Computed values

cubic MgTl$_{3}$ in Pm$\bar{3}$m, #221 by linear response in PBEsol => electron-phonon coupling parameter λ$_{el}$-ph 1.17